[r²SCAN+rVV10] AlN(0001) with three NH2 and one NH3 per four outermost Al atoms, one on each, B atom (bonded to 3 F, and to N of the surface) of intact adsorbed BF3, coverage 1.00 per nm² (remark: the slab has an unscreened polarization field): bond length B-F = 1.39 Å, bond length B-N (to the surface) = 1.61 Å, height above the adsorbate-free surface's top heavy atom = 1.6 Å